Simulation summary

Tl2MnSnTe4 (thallium manganese tin telluride) (I-42m, #121) by Hartree-Fock => maximum spin magnetic moment on a single atom 4.743 μB
Ge5Si3C6 (Cm), +1% biaxial strain in the (001) plane by DFT-r2SCAN => mean atomic volume 13 Å³ per atom
Zr2Sc2Se3S3 (Pm, #6) by DFT-r2SCAN => mean atomic volume 23 Å³ per atom
MnTl2SiS4 (I-42m, #121) by HISS => theoretical bandgap 1.7 eV
tetrataenite (FeNi), strained +3.38% in shear between [001] and [100] by DFT-r2SCAN => near-Fermi-level density of states (DOS, window half-width ≈ 0.2 eV) 0.550 states/eV per atom, Fermi-surface average of v_F 5.671 10⁵ m/s, spin polarization P close to the Fermi level -55.89 %, maximum spin magnetic moment on a single atom 3.030 μB [lab value: unstrained Fe0.5Ni0.5 (alloy, Fm-3m): ordered moment 2.54 μB (single crystal, for Fe, 300 K, disordered, neutron scattering)]
Cu2HgTiS4 (copper mercury titanium sulfide) (I-42m, #121), under uniaxial strain of +2.25% in the [100] direction, other dimensions fixed by DFT-HSE06 => theoretical minimum direct energy gap 1.446 eV, hole effective mass (harmonic mean over directions) 0.738 m_e, total energy per atom referenced to zero strain 1.831 meV/atom, σ_uniaxial (tensile > 0) 1.941 GPa
HgSe2 (mercury selenide) (Fm-3m, #225) by OFR2 => near-Fermi-level density of states (DOS, window half-width ≈ 0.2 eV) 0.840 states/eV per atom, Fermi-surface average of v_F 6.096 10⁵ m/s
Mg2GeO4 (P-3m1) by DFT-PBEsol (remark: doubtful) => hole effective mass (harmonic mean over directions) 5.628 m_e
intermetallic IrNi4Ag (P3m1, #156) by DFT-HSE06 => theoretical bandgap 0.0 eV
MnTiVTe4 (manganese titanium vanadium telluride) (Cm, #8) by N12 (remark: not the ground state) => magnetic moment per atom 0.6 μB/atom
1T-niobium diselenide (P-3m1, #164), uniaxially strained by +1.2% along [1-100] by r2SCAN+D3(BJ) => average strain perpendicular to the loading direction -0.259 %
In2Ga3N4Sb (R3m) by PET-OMat-S (machine-learned potential) => second-order elastic constant C11 159.4 GPa, second-order elastic constant C12 68.61 GPa, second-order elastic constant C13 31.90 GPa, second-order elastic constant C33 112.2 GPa, second-order elastic constant C44 -2.30 GPa
In4GaAlP6 (indium gallium aluminum phosphide) (Cm, #8) by DFT-r2SCAN => formation energy per atom -0.4 eV per atom
Zr4AsP3 (Pm-3m, #221) by DFT-r2SCAN => formation energy per atom -1.4 eV per atom
LaBiS (lanthanum bismuth sulfide) (P4/nmm, #129) by DFT-PBEsol => formation energy per atom -1.5 eV per atom
Pb2InAl2PtSr3 (Amm2, #38) by rMS-RPBEl (remark: doubtful: it includes the strain energy of another functional's geometry) => formation energy per atom -0.5 eV per atom
ZnBiP (zinc bismuth phosphide) (P3m1, #156) by DFT-r2SCAN => mean atomic volume 21 Å³ per atom
Fe2Pt3Ni2 (Cm), -3% biaxial strain in the (010) plane, other dimensions held by DFT-r2SCAN => magnetic moment per atom 1.2 μB/atom
NiCs2TeO6 (P-3m1, #164) by DFT-PBEsol (remark: doubtful: two programs disagree under PBEsol) => hole effective mass (harmonic mean over directions) 4.976 m_e
C7H3F2N (P2_1/m, #11) by PET-MAD-S 1.6+D3(BJ) (machine-learned potential) => bulk elastic modulus 10 GPa
MnCo (Pnma) by DFT-r2SCAN => bulk elastic modulus 308 GPa
Fe4CoMn3B4 (iron cobalt manganese boride) (Amm2, #38) by PET-OMat-S (machine-learned potential) => VRH shear modulus G 122.4 GPa, E_VRH 284.9 GPa, ν_H 0.164, polycrystalline longitudinal elastic wave velocity v_l 6.325 km s⁻¹, polycrystalline shear wave velocity 4.011 km s⁻¹, Debye temperature from elastic constants 633.3 K
intermetallic Fe2CoMn3Ni2 (R3m, #160) by PET-OMat-S (machine-learned potential) => mean atomic volume 11 Å³ per atom
Pt2Si3 (P-3m1), on the lattice of Pt2Al3 by DFT-HSE06 => near-Fermi-level density of states (DOS, window half-width ≈ 0.2 eV) 0.337 states/eV per atom